Computed values

[PBEsol] MnCdSe2 [#166] (remark: without LO-TO splitting): top optical phonon = 297 cm-1